| Formula | Case | Theory | Result |
|---|---|---|---|
| CH on Si-precovered (7.9 nm⁻²), Si-terminated TaSi₂(101̄2) | cell cross-section 1.53 nm^2 | rev-vdW-DF2 | d(C_ads–Si_surf), shortest 1.89 Å; carbon–hydrogen bond length in the adsorbate 1.10 Å |
| Ni(EtCp)2 adsorbed on Ni/Si-terminated NiSi(010) (axes b < a < c) | - | rev-vdW-DF2 | d(C_ads–Si_surf), shortest 1.97 Å; longest C-C bond length in the adsorbate 1.56 Å; longest Ni-C bond length in the adsorbate 2.15 Å |
| CHN(CH)CH2CHN adsorbed on Co/Si-terminated CoSi2(110) | - | rev-vdW-DF2 | d(C_ads–Si_surf), shortest 1.85 Å; d(C_ads–Co_surf), shortest 2.02 Å; d(N_ads–Si_surf), shortest 1.80 Å; d(N_ads–Co_surf), shortest 2.00 Å; longest C-N bond length in the adsorbate 1.52 Å; d(C–C) in the adsorbate 1.52 Å |